r2SCAN + T-matrix and Boltzmann transport gives a ruthenium-on-carbon substitution in 3C-carborundum (BTE-RTA at 300 K, neutral defect density of 1e20 cm^-3) (remark: this method missed its lab check; may not be converged in the phonon mesh) a phonon frequency (below which 50% of the heat is carried) of 3.7 THz and a phonon mean free path (below which 50% of the heat is carried) of 360 nm. HSE06 (partly with r2SCAN force constants) + T-matrix and Boltzmann transport gives the chlorine interstitial in carbon (No. 227) (BTE-RTA, T = 300 K, q = +1, n_def = 1e20 cm⁻³, carrier-phonon scattering not included) (remark: the same calculation in r2SCAN missed its lab check on dopants that give free carriers; from a small supercell, whose images affect the defect strongly) a phonon frequency (below which 50% of the heat is carried) of 4.4 THz and a phonon mean free path (below which 50% of the heat is carried) of 2300 nm. PBEsol (partly with r2SCAN force constants) + T-matrix and Boltzmann transport gives a germanium-on-aluminum substitution in alpha-aluminium oxide (No. 167) (BTE-RTA, T = 300 K, q = -1, n_def = 1e20 cm⁻³, carrier-phonon scattering not included) (remark: the same calculation in r2SCAN missed its lab check on dopants that give free carriers; the defect's scattering is probably a little low) a phonon frequency (below which 50% of the heat is carried) of 4.3 THz and a phonon mean free path (below which 50% of the heat is carried) of 39 nm. HSE06 (partly with r2SCAN force constants) + T-matrix and Boltzmann transport predicts that a chromium-on-boron substitution in zinc-blende boron nitride (defect charge +1, spin moment 2 μB, concentration 1·10²⁰ cm⁻³, RTA solution at T = 300 K, neglecting scattering by free electrons and holes) (remark: the same calculation in r2SCAN missed its lab check on dopants that give free carriers; the defect's scattering is probably a little low; leaves out scattering by the defect's spin or reorientation; from a small supercell, whose images affect the defect strongly) has a phonon frequency (below which 50% of the heat is carried) of 11 THz and a phonon mean free path (below which 50% of the heat is carried) of 110 nm.